First-principles data

At the DD-r²SCAN level, H_i–Sc_Hf in HfO2 (#29) (lowest-energy structure taken separately for each charge) (remark: not checked against measurements) shows a transition level above valence band (0/-2) of 4.71 eV, a pressure coefficient of the transition level's height above the valence band (0/-2) of 10 meV/GPa and a pressure coefficient of the transition level's depth below the conduction band (0/-2) of 2 meV/GPa.

According to HISS, V_O near the SiO2/Si0.75Ge0.25(001) interface, Si0.75Ge0.25 strained to Si (5.7 Å into the amorphous SiO2 from interface 1, total charge 0, reaction: Si-Si + NH3 → Si-NH2 + H-Si) (remark: one path at one site in one model; an end point may not be fully relaxed; may include a change elsewhere in the stack; the path dips below its start; not checked against measurements) has a forward barrier of 0.87 eV and a reaction energy (final less initial state) of -1.57 eV.

At the r2SCAN meta-GGA level, a Ga atom (with a share of the trapped electrons; neighbours O at 1.89, 1.93 and 1.96 Å; nearest metal In at 2.77 Å; 1.69 Å from the defect) at an O vacancy with one H 3.2 Å away (charge -1; as H on metal; the missing O was bonded to 3 In and 1 Ga; the metals nearest to the vacant site are Ga at 1.7 Å, In at 1.8 Å, In at 2.5 Å, Ga at 3.6 Å and Ga at 3.7 Å) in amorphous In-Ga-O with In:Ga = 1:1 (remark: such values missed their lab check; a learned potential made the glass; metals trap two of the electrons, and in HSE06 such forms are almost never as stable as charge +1) shows a quadrupole coupling C_Q of ⁷¹Ga of -26.5 MHz and a field-gradient asymmetry η of 0.12.

At the r²SCAN+rVV10//rev-vdW-DF2 level, conversion of adsorbed Mo((CH3)3CN)2(N(CH3)2)2 into Mo((CH3)3CN)2(CH3NCH2)(N(CH3)2) and an H atom, both adsorbed, on molybdenum (110) precovered by 24.0 B atoms per square nanometre (surface cell area 1.75 nm²) (remark: the same calculation in rev-vdW-DF2 missed its lab check on clean surfaces' barriers; the search may have missed a lower arrangement of the layer; the clean surface's cell may differ in width) shows an energy of the transition state less that on the clean surface, both relative to the gas of 1.34 eV.